Computed values

CCSD(T)//ωB97X-D3(BJ) predicts that the gas-phase dissociative ionization e⁻ + Si(allyl)F3 → SiF3⁺ + allyl + 2 e⁻ (remark: not checked against measurements) has a thermochemical threshold Eth(0 K) of 12.72 eV.

a collision-limit estimate on PBE0-D3(BJ) predicts that the gas-phase reaction AlMeCl2(NH2Me) → AlMeCl2 + MeNH2 (remark: not checked against measurements) has a log10 of the upper limit to the high-pressure-limit rate constant (s⁻¹) at 200 °C of 1.6, a log10 of the upper limit to the high-pressure-limit rate constant (s⁻¹) at 300 °C of 4.5 and a log10 of the upper limit to the high-pressure-limit rate constant (s⁻¹) at 400 °C of 6.5.